We ran rev-vdW-DF2//r2SCAN+rVV10 on EtSH adsorbed on β-Si3N4(10-10) with 4.5 NH2 and 4.5 NH per nm² (molecular adsorbate, areal density 0.76 nm⁻²) (remark: not checked against measurements) and found that its adsorption energy (negative if bound) is -0.55 eV.
When IrH(CO)4 adsorbed on Ir(111) precovered with 5.8 CO per nm² (1.03 nm² cell) is calculated with optB88-vdW//rev-vdW-DF2 (remark: the same calculation in rev-vdW-DF2 missed its lab check on clean surfaces; the layer rearranges into a higher form than its reference, and a lower one may exist; an adsorbed state may be short-lived; it may split as it lands), the adsorption energy (negative if bound) is -2.32 eV.